Calculated properties

Formula & Space group & System & Method & Remark & Result \\
\hline
GeKMgO$_{4}$Rb & I$\bar{4}$ & - & PBEsol & - & direction-averaged hole mass m$_{h}$ (harmonic mean) 2.738 mₑ; Voigt–Reuss–Hill shear modulus 20.52 GPa; modulus of elasticity (Hill average) 55.00 GPa; c$_{11}$ 120.3 GPa; c$_{12}$ 28.16 GPa; c$_{13}$ 49.14 GPa \\
CaHgTe$_{4}$Zn$_{2}$ & I$\bar{4}$ & - & PBEsol & - & direction-averaged hole mass m$_{h}$ (harmonic mean) 0.277 mₑ; Voigt–Reuss–Hill shear modulus 9.42 GPa; modulus of elasticity (Hill average) 26.21 GPa; c$_{11}$ 51.73 GPa; c$_{12}$ 37.10 GPa \\
AgNa$_{2}$O$_{4}$P & I$\bar{4}$2m & - & PBEsol+D3(BJ) & - & direction-averaged hole mass m$_{h}$ (harmonic mean) 1.666 mₑ \\
MnPtS$_{4}$ & P2/m & - & HSE06 & not the ground state; doubtful: the gap is so narrow that the bands may be inverted & direction-averaged hole mass m$_{h}$ (harmonic mean) 1.011 mₑ \\
B$_{3}$O$_{6}$P & C2 & - & LDA & - & direction-averaged hole mass m$_{h}$ (harmonic mean) 3.861 mₑ \\
CaCu$_{2}$S$_{4}$Si & I$\bar{4}$2m & - & PBEsol & - & direction-averaged hole mass m$_{h}$ (harmonic mean) 0.749 mₑ; Voigt–Reuss–Hill shear modulus 16.13 GPa; modulus of elasticity (Hill average) 44.91 GPa; c$_{11}$ 113.6 GPa; c$_{12}$ 79.34 GPa \\
BaAlGaTe4 & P-42m & - & PBEsol+D3(BJ) & - & direction-averaged hole mass m$_{h}$ (harmonic mean) 0.264 mₑ; highest Gamma-point phonon wavenumber of the calculated cell 340.1 cm-1 \\
B$_{5}$N$_{4}$Sb & I$\bar{4}$ & - & GFN1-xTB (tight binding) & - & direction-averaged hole mass m$_{h}$ (harmonic mean) 0.875 mₑ; Voigt–Reuss–Hill shear modulus 164.6 GPa; modulus of elasticity (Hill average) 401.9 GPa; c$_{11}$ 476.6 GPa; c$_{12}$ 65.16 GPa \\
HgMgP$_{4}$Sn$_{2}$ & I$\bar{4}$ & - & vdW-DF-cx & - & direction-averaged hole mass m$_{h}$ (harmonic mean) 0.167 mₑ \\
MgGa2SiSb4 & I-42m & - & r2SCAN+D3(BJ)-ATM & - & direction-averaged hole mass m$_{h}$ (harmonic mean) 0.121 mₑ \\
Cl$_{2}$CsIn & R$\bar{3}$m & - & PBEsol & doubtful & direction-averaged hole mass m$_{h}$ (harmonic mean) 1.530 mₑ \\
NaBeAs & P-6m2 & - & TASK & - & direction-averaged hole mass m$_{h}$ (harmonic mean) 0.360 mₑ \\
MgSe$_{4}$SiTl$_{2}$ & I$\bar{4}$2m & - & GLLB-SC & - & direction-averaged hole mass m$_{h}$ (harmonic mean) 0.699 mₑ \\
Ag$_{2}$LiNaSe$_{4}$Zn$_{2}$ & C222 & - & PBEsol & - & direction-averaged hole mass m$_{h}$ (harmonic mean) 0.725 mₑ \\
Na4AlInI6 & C2/m & - & PBEsol & doubtful: it relaxed to a cell whose proportions differ from the given one's by over 8% & direction-averaged hole mass m$_{h}$ (harmonic mean) 0.454 mₑ; Voigt–Reuss–Hill shear modulus 7.86 GPa; modulus of elasticity (Hill average) 20.51 GPa; highest Gamma-point phonon wavenumber of the calculated cell 164.2 cm-1; Na$_{2}$AlI$_{3}$–Na$_{2}$InI$_{3}$ mixing energy (Immm endmembers as reference) 0.480 meV per atom; Poisson's ratio (Hill) 0.305 \\
Hg$_{2}$MgTe$_{5}$Zn$_{2}$ & Imm2 & - & r2SCAN & - & direction-averaged hole mass m$_{h}$ (harmonic mean) 0.200 mₑ \\
Mg3BeO4 & P63mc & - & BLYP & - & direction-averaged hole mass m$_{h}$ (harmonic mean) 1.163 mₑ \\
SnSi5C6 & Pmm2 & - & PBEsol & - & direction-averaged hole mass m$_{h}$ (harmonic mean) 0.596 mₑ; Voigt–Reuss–Hill shear modulus 161.9 GPa; modulus of elasticity (Hill average) 384.2 GPa; Poisson's ratio (Hill) 0.186; Vickers hardness (empirical model) 24.45 GPa \\
AgLuSe$_{3}$Sr & Cmcm & - & LDA & - & direction-averaged hole mass m$_{h}$ (harmonic mean) 0.324 mₑ \\
Cs$_{3}$KMoO$_{8}$W & P3m1 & - & mTASK & doubtful & direction-averaged hole mass m$_{h}$ (harmonic mean) 6.483 mₑ \\
Ba$_{2}$I$_{2}$MgS$_{2}$ & I4/mmm & - & r2SCAN & - & direction-averaged hole mass m$_{h}$ (harmonic mean) 0.876 mₑ \\
Rb2La2SSe3 & P3m1 & - & r2SCAN & - & direction-averaged hole mass m$_{h}$ (harmonic mean) 0.888 mₑ \\
FeKO$_{6}$Sc$_{2}$ & R$\bar{3}$ & - & PBEsol & - & direction-averaged hole mass m$_{h}$ (harmonic mean) 5.059 mₑ; Voigt–Reuss–Hill shear modulus 52.77 GPa; modulus of elasticity (Hill average) 135.6 GPa; c$_{11}$ 204.2 GPa; c$_{12}$ 77.89 GPa; c$_{13}$ 43.47 GPa \\
NaLiCo2O4 & R-3m & 1 + 1 superlattice & PBEsol & - & direction-averaged hole mass m$_{h}$ (harmonic mean) 3.881 mₑ; Voigt–Reuss–Hill shear modulus 90.16 GPa; modulus of elasticity (Hill average) 226.5 GPa; c$_{11}$ 346.2 GPa; c$_{12}$ 106.5 GPa; c$_{13}$ 75.07 GPa \\
F$_{9}$LuSc$_{2}$ & R$\bar{3}$ & - & PBEsol & - & direction-averaged hole mass m$_{h}$ (harmonic mean) 3.630 mₑ; Voigt–Reuss–Hill shear modulus 38.25 GPa; modulus of elasticity (Hill average) 98.76 GPa; highest Gamma-point phonon wavenumber of the calculated cell 563.5 cm-1; Poisson's ratio (Hill) 0.291; longitudinal sound velocity v$_{l}$ (polycrystalline) 5.201 km/s \\
CsAgCdO2 & C2/m & - & r2SCAN & doubtful & direction-averaged hole mass m$_{h}$ (harmonic mean) 1.556 mₑ \\
LiNa$_{2}$Nb$_{3}$O$_{6}$ & Cm & - & PBEsol & - & direction-averaged hole mass m$_{h}$ (harmonic mean) 0.688 mₑ; Voigt–Reuss–Hill shear modulus 89.60 GPa; modulus of elasticity (Hill average) 223.3 GPa; highest Gamma-point phonon wavenumber of the calculated cell 631.4 cm-1; LiNbO$_{2}$–NaNbO$_{2}$ mixing energy (R3m endmembers as reference) 19.11 meV per atom; Poisson's ratio (Hill) 0.246 \\
BeCd$_{2}$Se$_{3}$ & P3m1 & - & MGGAC & - & direction-averaged hole mass m$_{h}$ (harmonic mean) 0.464 mₑ \\
As$_{2}$Ba$_{2}$Mg & Cmc2$_{1}$ & - & MN15-L & - & direction-averaged hole mass m$_{h}$ (harmonic mean) 0.515 mₑ \\
Al5P2As2Sb & Imm2 & - & r2SCAN & doubtful & direction-averaged hole mass m$_{h}$ (harmonic mean) 0.405 mₑ \\
F$_{6}$K$_{2}$MgZn & Fm$\bar{3}$m & - & vdW-DF3-opt1 & doubtful & direction-averaged hole mass m$_{h}$ (harmonic mean) 4.692 mₑ \\
SrPbLaTaO6 & Cm & - & r2SCAN & doubtful & direction-averaged hole mass m$_{h}$ (harmonic mean) 2.147 mₑ \\